Calculated properties

an O vacancy near the interface of Al2O3 on cation-terminated In0.5Ga0.5As(001), 5.8 Å into the amorphous Al2O3 from interface 2, the lower cation-terminated (001) face of In0.5Ga0.5As against Al2O3, at a site bonded to 3 Al
functional: r²SCAN
remark: one site in one model; one charge is only metastable; not converged with the cell's size; the same calculation in HSE06 missed its lab check
transition level above valence band of In0.5Ga0.5As (+1/0): 0.36 eV